Calculated properties

amorphous HfO₂ with 6.7 OH per 100 Å² of surface, reaction O-H* + Y(MeCp)3 → O-Y(MeCp)2* + MeCpH (Y(MeCp)3 = tris(methylcyclopentadienyl)yttrium) at a full inhibitor layer of aniline (bound by aniline + OH* → C6H6N* + H2O; 4.2 per nm²), less one molecule per cell,, slab cell with a surface area of 1.19 nm²
functional: r²SCAN+rVV10
remark: a surface atom is drawn up, over an unknown barrier; an unconfirmed saddle; one patch of a glass that a learned potential made
transition-state Bader charge of the reacting O atom: -1.28 e
transition-state Bader charge of the reacting H atom: 0.40 e
transition-state Bader charge of the reacting Y atom: 2.02 e
transition-state Bader charge of the reacting C atom: -0.21 e